Simulation summary

Formula; Space group; Theory; Result
BaMg(SO4)2; R-3; DFT (r2SCAN); "energy above the ground-state hull 5 meV per atom; atomization energy per atom 4.98 eV atom⁻¹; calculated density 3.85 g/cc"
ZnGa4As4S; R3m; DFT (r2SCAN); "energy above the ground-state hull 22 meV per atom; atomization energy per atom 3.26 eV atom⁻¹; calculated density 5.06 g/cc"
CN; Pnnm, #58; DFT (r2SCAN); "energy above the ground-state hull 405 meV per atom; atomization energy per atom 5.80 eV atom⁻¹; calculated density 3.51 g/cc"
Ba₂S₂Te₂Zr; I4/mmm, #139; r2SCAN+rVV10; "energy above the ground-state hull 0.0 meV per atom; atomization energy per atom 5.13 eV atom⁻¹; calculated density 5.18 g/cc; energy of formation including the spin-orbit interaction -2.042 eV atom⁻¹"